Calculated properties

Within DFT (r2SCAN), AgAuMg2 (Fm-3m, no. 225) is found to have an average DOS within approximately ±0.2 eV of the Fermi level of 0.257 states/eV per atom, a mean Fermi speed of 13.35 10⁵ m/s, a Hill shear modulus of 34.12 GPa, a Hill-averaged Young's modulus of 90.11 GPa, an elastic stiffness coefficient c11 of 104.0 GPa and an elastic stiffness coefficient c12 of 73.60 GPa.
Within DFT-PBEsol, CdSb2 (I4_122, no. 98) (ε_biax = +0.75% in the (110) plane) is found to have an average DOS within approximately ±0.2 eV of the Fermi level of 0.143 states/eV per atom, a strain-induced change in total energy of 0.861 meV per atom and a ⟨σ∥⟩ (tension positive) of 0.575 GPa.
Within DFT (r2SCAN), BaAl3 (Pmmm) is found to have an average DOS within approximately ±0.2 eV of the Fermi level of 0.322 states/eV per atom, an intraband plasma frequency ωp (isotropic average) of 6.224 eV and a direction-averaged resistivity scaling figure of merit (ρ0λ) of 14.60 10⁻¹⁶ Ω m².
Within r2SCAN+SOC, MoNbTa (Imma, no. 74) (lattice parameters set to ZrNbMo values) is found to have an average DOS within approximately ±0.2 eV of the Fermi level of 0.471 states/eV per atom.
Within DFT-PBEsol, NbRuPd (P63/mmc) is found to have an average DOS within approximately ±0.2 eV of the Fermi level of 0.705 states/eV per atom, a Hill shear modulus of 87.94 GPa, a Hill-averaged Young's modulus of 236.3 GPa, an elastic stiffness coefficient c11 of 396.3 GPa, an elastic stiffness coefficient c12 of 245.1 GPa and an elastic stiffness coefficient c13 of 131.3 GPa.
Within HSE12+SOC, MoTa3 (P4/nmm, no. 129) is found to have an average DOS within approximately ±0.2 eV of the Fermi level of 0.797 states/eV per atom.
NiRu5Ti (P4/mmm, no. 123) was studied in BEEF-vdW, where its average DOS within approximately ±0.2 eV of the Fermi level equals 1.348 states/eV per atom.
Within hybrid DFT (HSE06), NbNiSi (P-62m, no. 189) is found to have an average DOS within approximately ±0.2 eV of the Fermi level of 0.442 states/eV per atom.
InSc (P4/mmm, no. 123) was studied in DFT-PBEsol, where its average DOS within approximately ±0.2 eV of the Fermi level equals 0.986 states/eV per atom, its intraband plasma frequency ωp (isotropic average) equals 3.769 eV, its bare in-plane plasma frequency ωp,ab equals 3.787 eV, its Drude plasma energy ħω_p along the c axis equals 3.733 eV, its direction-averaged resistivity scaling figure of merit (ρ0λ) equals 14.48 10⁻¹⁶ Ω m² and its resistivity–mean free path product in the basal plane equals 14.85 10⁻¹⁶ Ω m².
Within WC, AlBY (Cmcm, no. 63) is found to have an average DOS within approximately ±0.2 eV of the Fermi level of 0.546 states/eV per atom.
Within DFT (r2SCAN), fluorite-type LuH2 (Fm-3m) (+3% shear strain between [001] and [110]) is found to have an average DOS within approximately ±0.2 eV of the Fermi level of 0.181 states/eV per atom, a mean Fermi speed of 7.673 10⁵ m/s, an intraband plasma frequency ωp (isotropic average) of 5.259 eV, a direction-averaged resistivity scaling figure of merit (ρ0λ) of 13.94 10⁻¹⁶ Ω m², a strain-induced change in total energy of 2.459 meV per atom and a shear stress σs of 2.539 GPa.
CN3Ta3Ti (P4mm, no. 99) was studied in BEEF-vdW, where its average DOS within approximately ±0.2 eV of the Fermi level equals 0.408 states/eV per atom.
Within r2SCAN+SOC, BaSrGa2Sn2 (P4mm) (on the lattice of BaSrGa2Al2) is found to have an average DOS within approximately ±0.2 eV of the Fermi level of 0.642 states/eV per atom.
Within rev-vdW-DF2, Ag2Hf (P4/nmm, no. 129) (remark: doubtful) is found to have an average DOS within approximately ±0.2 eV of the Fermi level of 0.367 states/eV per atom.
Within DFT (r2SCAN), Mo2NbTa2W (Cmmm, no. 65) is found to have an average DOS within approximately ±0.2 eV of the Fermi level of 0.663 states/eV per atom, an intraband plasma frequency ωp (isotropic average) of 7.661 eV and a direction-averaged resistivity scaling figure of merit (ρ0λ) of 7.302 10⁻¹⁶ Ω m².
Within DFT (r2SCAN), Ge5SiSn4 (Imm2, no. 44) (ε_biax = -3% in the (010) plane) is found to have an average DOS within approximately ±0.2 eV of the Fermi level of 0.077 states/eV per atom, a strain-induced change in total energy of 18.55 meV per atom and a ⟨σ∥⟩ (tension positive) of -3.634 GPa.
Within rev-vdW-DF2, CuRhTe4 (P2/m, no. 10) (ε_[100] = +0.8%, uniaxial) is found to have an average DOS within approximately ±0.2 eV of the Fermi level of 0.304 states/eV per atom.
Within DFT-PBEsol, NbSi4V2W (Pmm2, no. 25) is found to have an average DOS within approximately ±0.2 eV of the Fermi level of 0.557 states/eV per atom.
CaCu2Pb2Sc (P-3m1, no. 164) (ε_biax = +1.5% in the (0001) plane) was studied in hybrid DFT (HSE06), where its average DOS within approximately ±0.2 eV of the Fermi level equals 0.335 states/eV per atom and its ⟨σ∥⟩ (tension positive) equals 2.239 GPa.
CuIrMg4 (I422, no. 97) (at 10 GPa) was studied in DFT (r2SCAN), where its average DOS within approximately ±0.2 eV of the Fermi level equals 0.187 states/eV per atom.
AgCu (I4_1/amd, no. 141) was studied in DFT (r2SCAN), where its average DOS within approximately ±0.2 eV of the Fermi level equals 0.270 states/eV per atom, its mean Fermi speed equals 12.68 10⁵ m/s, its intraband plasma frequency ωp (isotropic average) equals 9.246 eV, its bare in-plane plasma frequency ωp,ab equals 9.234 eV, its Drude plasma energy ħω_p along the c axis equals 9.271 eV and its direction-averaged resistivity scaling figure of merit (ρ0λ) equals 7.574 10⁻¹⁶ Ω m².
AuSbSn (Pmn2_1, no. 31) was studied in r2SCAN+rVV10, where its average DOS within approximately ±0.2 eV of the Fermi level equals 0.358 states/eV per atom.
AuPdSi2Sr (I-4m2, no. 119) (ε_[110] = -1.2%, uniaxial) was studied in r2SCAN+SOC, where its average DOS within approximately ±0.2 eV of the Fermi level equals 0.419 states/eV per atom, its strain-induced change in total energy equals 0.783 meV per atom and its uniaxial stress (tension positive) equals -1.114 GPa.
Within r2SCAN+D3(BJ), GaO2V (R-3m, no. 166) (remark: doubtful: the cells may be in different spin or electronic states, so their differences needn't come from the stated change) is found to have an average DOS within approximately ±0.2 eV of the Fermi level of 0.617 states/eV per atom and a mean Fermi speed of 2.869 10⁵ m/s.
Y3Zn2 (Cmmm) was studied in r2SCAN+SOC, where its average DOS within approximately ±0.2 eV of the Fermi level equals 1.190 states/eV per atom.
Within hybrid DFT (HSE06), delafossite CoO2Pd (R-3m, no. 166) (ε_[1-100] = +0.75%, uniaxial) is found to have an average DOS within approximately ±0.2 eV of the Fermi level of 0.077 states/eV per atom, a strain-induced change in total energy of 0.555 meV per atom and a uniaxial stress (tension positive) of 2.366 GPa.
CaGeInRh3 (P-6m2, no. 187) was studied in hybrid DFT (HSE06), where its average DOS within approximately ±0.2 eV of the Fermi level equals 0.424 states/eV per atom, its Hill shear modulus equals 51.39 GPa, its Hill-averaged Young's modulus equals 135.7 GPa, its elastic stiffness coefficient c11 equals 159.4 GPa, its elastic stiffness coefficient c12 equals 78.89 GPa and its elastic stiffness coefficient c13 equals 115.0 GPa.
Within DFT (r2SCAN), CdScZnZr (P4mm, no. 99) is found to have an average DOS within approximately ±0.2 eV of the Fermi level of 0.766 states/eV per atom, a mean Fermi speed of 2.488 10⁵ m/s, an intraband plasma frequency ωp (isotropic average) of 3.017 eV, a bare in-plane plasma frequency ωp,ab of 3.085 eV, a Drude plasma energy ħω_p along the c axis of 2.874 eV and a direction-averaged resistivity scaling figure of merit (ρ0λ) of 18.29 10⁻¹⁶ Ω m².
Ge2La2ScZr (Immm, no. 71) (at 4 GPa) was studied in BEEF-vdW, where its average DOS within approximately ±0.2 eV of the Fermi level equals 1.334 states/eV per atom.
BaFe2Si2N (I4/mmm) was studied in WC, where its average DOS within approximately ±0.2 eV of the Fermi level equals 0.563 states/eV per atom, its spin polarization ratio near the Fermi energy equals -26.60 % and its maximum local spin moment equals 1.365 μ_B.
AgBaGa3 (I4mm, no. 107) (ε_biax = +2.4% in the (001) plane) was studied in OFR2 (remark: doubtful), where its average DOS within approximately ±0.2 eV of the Fermi level equals 0.443 states/eV per atom and its strain-induced change in total energy equals 7.641 meV per atom.
Within DFT (r2SCAN), AuSn2Sb (R-3m) (+3% biaxial strain in the (0001) plane) is found to have an average DOS within approximately ±0.2 eV of the Fermi level of 0.425 states/eV per atom, a mean Fermi speed of 9.577 10⁵ m/s, a strain-induced change in total energy of 7.838 meV per atom and a ⟨σ∥⟩ (tension positive) of 1.776 GPa.